Hf3PtSe8 (P-3m1), ε_biax = -0.8% in the (0001) plane by r2SCAN+D3(BJ) → calculated VBM–CBM gap 0.5 eV